DFT results

compound & symmetry & case & method & remark & defect formation energy [eV] \\
\hline
Sr₂CaMoN₄ & Pmn2₁, orthorhombic & neutral interstitial strontium, 32-atom supercell, referenced to the pure elements & LDA & doubtful: it includes the strain energy of another functional's geometry & 1.36 \\
ordered Mg₀.₅Zn₀.₅O & P6₃mc, hexagonal & neutral missing zinc atom, 32-atom supercell, referenced to the pure elements & MS1 & doubtful: it includes the strain energy of another functional's geometry & 5.35 \\
CoIn₆ & P4/mmm, tetragonal & neutral missing cobalt atom, supercell size: 28 atoms, chemical potential limit: In-rich & r²SCAN & - & 0.14 \\
Ni₂Mo₃O₈ & P6₃mc, hexagonal & neutral missing oxygen atom (next to 3 Mo), 26-atom supercell, referenced to the pure elements & HSE06 & - & 4.65 \\
TiPtSi & Pnma, orthorhombic & neutral antisite titanium on the silicon sublattice, 24-atom supercell, referenced to the pure elements & r²SCAN & - & 2.54 \\
Pb₄Cd₃SnSe₈ & Pm, monoclinic & neutral missing lead atom (site 3 of 4), 32-atom supercell, referenced to the pure elements & r²SCAN & - & 1.92 \\
ordered Ta₀.₅Nb₀.₅As₀.₅P₀.₅ & Cc, monoclinic & neutral missing tantalum atom (site 2 of 2), 32-atom supercell, referenced to the pure elements & r²SCAN & - & 3.76 \\
YRu₂GeC & Cmcm, orthorhombic & neutral interstitial carbon, 30-atom supercell, referenced to the pure elements & AM05 & doubtful: it includes the strain energy of another functional's geometry & 1.46 \\
AgAlGeS₄ & I4̄, tetragonal & neutral missing germanium atom, 35-atom supercell, referenced to the pure elements & r²SCAN & - & 3.44 \\
Ga₃PAs₂ & Pm, monoclinic & neutral missing arsenic atom (site 4 of 4), 24-atom supercell, referenced to the pure elements & PET-OMat-S+D3(BJ) (machine-learned potential) & - & 2.95 \\
AcScO3 & R-3c & neutral Ac vacancy, 40-atom cell, from the pure elements & GAM & doubtful: it includes the strain energy of another functional's geometry & 10.57 \\
PdNi₃GeSi₃ & R3, rhombohedral & neutral antisite palladium on the nickel sublattice, 32-atom supercell, referenced to the pure elements & MACE-MPA-0 (machine-learned potential) & - & 0.11 \\
Zr2Ti2VN5 & R-3m & neutral Ti vacancy, 40-atom cell, from the pure elements & r2SCAN+D3(BJ) & - & 3.53 \\
AgAl7 & R-3m & neutral H interstitial, 32-atom cell, Ag-rich & HSE06 & doubtful: it includes the strain energy of another functional's geometry & 0.84 \\
ordered In₀.₈Al₀.₂P₀.₄As₀.₆ & Cm, monoclinic & neutral missing indium atom (site 1 of 4), 30-atom supercell, referenced to the pure elements & PET-OMat-S+D3(BJ) (machine-learned potential) & doubtful: this method may have relaxed the cell to another structure than the given one & 3.74 \\
GaAl7As4Sb4 & R3 & neutral Al vacancy (site 1 of 3), 32-atom cell, from the pure elements & HSE06 & doubtful: it includes the strain energy of another functional's geometry & 2.59 \\